Calculated properties

HSE06 gives CoPbSiO$_{4}$ in P6$_{3}$ (temperature: 300) a Γ$_{4ph}$/Γ$_{total}$ of heat-carrying modes (300 K, BTE, HSE06) of 19.7 % and a phonon mean free path at 50% cumulative lattice thermal conductivity at 300 K (BTE, HSE06) of 19.1 nm.
perturbation theory (r²SCAN) gives Cu$_{2}$Co$_{2}$Ti$_{3}$Sb$_{4}$ in P-4m2 (temperature: 300, bands: hse06, carriers: electrons, doping: 19) a high-frequency dielectric constant used as input to AMSET of 21.8.
r²SCAN+rVV10 with the gap of HSE06, with independent particles gives As$_{2}$O$_{2}$S in P2$_{1}$/c a 193 nm k value of the film of 1.34 and a film refractive index at 193 nm of 2.16.
the Bethe-Salpeter equation (on r²SCAN's bands) gives SnCaCs$_{2}$Cl$_{6}$ in P4 a S$_{1}$ exciton binding energy (BSE) of 0.833 eV, an energy of the first bright exciton relative to the lowest singlet exciton of 0.000 meV, an energy of the first non-dark singlet exciton relative to the lowest singlet of 0.000 meV, a total oscillator strength per unit volume of the lowest-energy bright exciton of 2.33 per nm³, an oscillator strength f of the lowest-energy bright exciton, maximized over light polarization of 7.0 per nm³ and an E(S$_{1}$) − E(T$_{1}$) of 378.2 meV.